According to r²SCAN, the (001) face of WCaBa$_2$O$_6$ (I4/m, tetragonal) (half a plane of Ba termination above O, from the bulk band edges) has an electron affinity of 0.88 eV.
According to HSE06, the (1-13) face of MnCu$_6$La$_4$S$_{10}$ (P-1, triclinic) (2 S termination above La, from the bulk band edges) has an electron affinity of 2.51 eV.
According to HSE06, the (110) face of Al$_2$BeSiN$_4$ (I-42m, tetragonal) (BeSiN$_2$ termination above Al$_2$N$_2$, from the bulk band edges) has an electron affinity of 3.13 eV.
At the r²SCAN+rVV10 level, the (112) surface of MgCdSe2 (P-4m2) (ending in MgCdSe2 over MgCdSe2, from the bulk band edges) shows an electron affinity of 4.23 eV.
According to HSE06, the (20-1) face of Sb$_2$AsSe$_2$ (C2/m, monoclinic) (Sb termination above SbAsSe, from the bulk band edges) has an electron affinity of 4.08 eV.
At the r²SCAN level, orthorhombic Ga4CaBaO8(010) (Imm2, no. 44) (Ga2O3 termination above Ga2O3, from the bulk band edges) shows an electron affinity of 3.21 eV.
At the HSE06 level, the (001) face of Pt$_4$Ti$_2$HfSb$_4$ (I-42m, tetragonal) (half a plane of HfSb$_2$ termination above 2 Pt, from the bulk band edges) shows an electron affinity of 3.21 eV.
According to r²SCAN, the (100) face of BaSbF$_5$ (Pbcm, orthorhombic) (2 F termination above Sb, from the bulk band edges) has an electron affinity of 2.08 eV.
According to HSE06, the (010) face of 6-MnP$_4$ (half a plane of P termination above P, from the bulk band edges) has an electron affinity of 4.26 eV.
At the HSE06 level, the (101) face of BiGaPd$_2$Zr$_2$ (I-42d, tetragonal) (Pd termination above ZrBi, Pd and ZrGa, from the bulk band edges) shows an electron affinity of 3.56 eV.
At the HSE06 level, the (100) face of BiAsTe$_3$ (P2$_1$/m, monoclinic) (Te termination above AsTe, from the bulk band edges) shows an electron affinity of 4.44 eV.
According to r²SCAN+U+rVV10, the (01-15) surface of CrBr3 (R-3) (ending in Br over Br, from the bulk band edges) has an electron affinity of 5.00 eV.
According to r²SCAN, the (110) face of AlInZnO$_4$ (Cmcm, orthorhombic) (ZnAl termination above O, from the bulk band edges) has an electron affinity of 4.07 eV.
According to r²SCAN, the (10-11) face of Ru$_2$CaO$_6$ (P-31m, trigonal) (O termination above O and Ru, from the bulk band edges) has an electron affinity of 5.14 eV.
At the HSE06 level, the (111) surface of La3Os2O10 (C2/m) (ending in half a plane of O over O, O, La, OsO, O and O, from the bulk band edges) shows an electron affinity of 4.57 eV.
At the HSE06 level, the (001) face of Ta$_3$GdO$_9$ (C2/m, monoclinic) (Gd termination above 2 O, from the bulk band edges) shows an electron affinity of 2.64 eV.
According to HSE06, the (010) face of Hg$_2$MgS$_3$ (Imm2, orthorhombic) (HgS termination above MgS, from the bulk band edges) has an electron affinity of 5.16 eV.
According to HSE06, the (100) surface of BaV(PO4)2 (C2/m) (ending in O over O, from the bulk band edges) has an electron affinity of 5.78 eV.
At the HSE06 level, the (010) surface of CdZnS2 (Pmc21) (ending in CdS over Zn, from the bulk band edges) shows an electron affinity of 3.92 eV.
According to HSE06, the (1-10) face of Ag$_2$AsPSe$_4$ (P1, triclinic) (Ag termination above Se, from the bulk band edges) has an electron affinity of 3.75 eV.
According to r²SCAN, the (010) face of CuBa$_2$TeO$_6$ (P-1, triclinic) (Ba termination above O, from the bulk band edges) has an electron affinity of 2.92 eV.
At the r²SCAN+rVV10 level, the (0001) face of Mo$_2$Se$_3$S (P-6m2, hexagonal) (Se termination above Mo, Se and S, from the bulk band edges) shows an electron affinity of 4.82 eV.
At the HSE06 level, rhombohedral CrLaO3(10-11) (R-3c, no. 167) (half a plane of LaO termination above O, from the bulk band edges) shows an electron affinity of 0.53 eV.
At the r²SCAN level, the (14-50) face of SnBaF$_6$ (R-3, rhombohedral) (F (out of BaSnF$_2$) termination above half a plane of F, half a plane of F, BaSnF (out of BaSnF$_2$) and 2 F, from the bulk band edges) shows an electron affinity of 3.63 eV.
According to r²SCAN, the (110) face of ReNd$_3$O$_7$ (Cmcm, orthorhombic) (O termination above O and Nd, from the bulk band edges) (remark: 4f levels left out) has an electron affinity of 2.21 eV.
At the r²SCAN level, the (110) face of AlGaCu$_2$S$_4$ (I-4, tetragonal) (CuAlS$_2$ termination above CuGaS$_2$, from the bulk band edges) shows an electron affinity of 3.80 eV.
At the HSE06 level, the (01-11) face of Ta$_2$SrBa$_3$O$_9$ (P-3m1, trigonal) (BaO termination above Ba, from the bulk band edges) shows an electron affinity of -0.46 eV.
At the r²SCAN level, the (100) face of enargite-type Cu$_3$PSe$_4$ (CuPSe$_2$ termination above Cu$_2$Se$_2$, from the bulk band edges) shows an electron affinity of 5.14 eV.
At the r²SCAN+rVV10 level, the (001) face of C$_{12}$H$_{16}$AgClN$_4$O$_6$ (P-42$_1$c, tetragonal) (2 H termination above 2 H (out of H$_2$O$_2$), 2 C (out of C$_2$N$_2$), 2 H, C$_2$O (out of C$_4$O), half a plane of H, 2 C (out of C$_4$O), 2 N (out of C$_2$N$_2$), 2 O (out of H$_2$O$_2$) and AgCl, from the bulk band edges) shows an electron affinity of -0.76 eV.
At the HSE06 level, the (001) surface of Ca5Se4S (Immm) (ending in half a plane of CaSe over CaSe and CaS, from the bulk band edges) shows an electron affinity of 2.28 eV.
According to r²SCAN, the (101) face of Y$_3$Gd$_5$O$_{12}$ (I2$_1$2$_1$2$_1$, orthorhombic) (GdO$_2$ termination above O, from the bulk band edges) has an electron affinity of 0.95 eV.
According to HSE06, the (010) face of AuKS$_5$ (Ibam, orthorhombic) (half a plane of K termination above AuS$_2$, from the bulk band edges) has an electron affinity of 2.25 eV.